aqueous Si–N cleavage of the Si(NHSiH3)2F-NHSiH3 cluster model of SiN_x with water as the reactant and H2SO4 as the promoter, 3 additional explicit water molecules, 1 M preassociated etchant, associative pathway by ωB97M-V/C-PCM//B3LYP-D4 (remark: this method missed its lab check) -> G(Int6, adduct) − G(separated reactants) at 25 °C -1.2 kJ mol⁻¹